rhombohedral Sc2La2Sb3Te (space group R-3m)
functional: r2SCAN
magnetic moment: 0.00 μB/atom